Simulation summary

| Formula | Case | Theory | Remark | s-projected atomic spin population (PAW sphere) [electrons] | p-orbital spin population in the atom's PAW sphere [electrons] |
|---|---|---|---|---|---|
| amorphous gallium zinc oxide with an atomic Ga:Zn ratio of 1:1 | O atom (neighbours Ga at 1.83 Å (which has 4 O), Ga at 1.86 Å (4 O), Zn at 2.06 Å (4 O); 2.62 Å from the defect) at interstitial H (charge 0; as H on metal; nearest metals Zn at 1.7 Å, Zn at 2.0 Å, Ga at 3.0 Å, Ga at 3.1 Å and Ga at 3.1 Å) | DFT (r2SCAN) | a learned potential made the glass; this form is never the stable one in HSE06 | 0.004 | 0.081 |